First-principles data

r²SCAN gives BaMgGa4 (P6/mmm) a hyperbolic bandwidth of 0.00 eV and an average interband ε₂ between 800 and 2500 nm of 28.
r2SCAN+rVV10 gives C19H12BrN (P-1) a valence-band separation E_v1 − E_v2 of 0.01 eV.
r²SCAN predicts that Sc5Zn4In (P4/mmm) has a T_N of 42 K, a magnetic ordering temperature in the mean-field approximation of 62 K, a Weiss temperature of 48 K and an energy width of the spin-wave spectrum of 266 meV.
r²SCAN predicts that fct CoPt has a real part of the dielectric function at 633 nm of -6.8 and a dielectric loss factor ε″ at 633 nm wavelength of 29.